{"compound": "ordered W₀.₇₅Mo₀.₂₅S₀.₅SeTe₀.₅", "space_group": "P3m1", "method": "HSE06+D3(BJ)", "remark": "doubtful: it includes the strain energy of another functional's geometry", "formation energy [eV per atom]": -0.57}
{"compound": "FeLa₂O₄", "space_group": "Fmmm", "method": "PBEsol", "remark": "doubtful: it relaxed to a cell whose proportions differ from the given one's by over 8%", "formation energy [eV per atom]": -2.78}
{"compound": "AlCo₂Nb", "space_group": "Amm2", "method": "PET-OMat-S (machine-learned potential)", "formation energy [eV per atom]": -0.23}
{"compound": "Ba₃Ge₂Hg₄", "space_group": "C2/m", "method": "WC", "remark": "doubtful: it includes the strain energy of another functional's geometry", "formation energy [eV per atom]": -0.55}
{"compound": "In₂Mg₂S₃Te₂", "space_group": "P-3m1", "method": "MACE-MPA-0+D3(BJ) (machine-learned potential)", "formation energy [eV per atom]": -0.85}
{"compound": "BiCa₅O₂P", "space_group": "Cm", "method": "mBEEF", "formation energy [eV per atom]": -1.94}
{"compound": "HfSn2S5Se", "space_group": "Cm", "method": "TM", "remark": "doubtful: it includes the strain energy of another functional's geometry", "formation energy [eV per atom]": -0.86}
{"compound": "Na3Li3Zn2NiO6", "space_group": "P31m", "method": "revTPSS", "remark": "doubtful: it includes the strain energy of another functional's geometry", "formation energy [eV per atom]": -1.38}
{"compound": "Co₃CuNi₃", "space_group": "Cm", "method": "r2SCAN", "formation energy [eV per atom]": 0.04}
{"compound": "Co₃Ni₇PdPt", "space_group": "Pmmm", "method": "PBEsol", "formation energy [eV per atom]": 0.04}
{"compound": "Au₃Ge", "space_group": "Pmmn", "method": "LDA", "formation energy [eV per atom]": 0.03}
{"compound": "Ag₃Pt", "space_group": "I4/mmm", "method": "RPA@r2SCAN", "formation energy [eV per atom]": 0.02}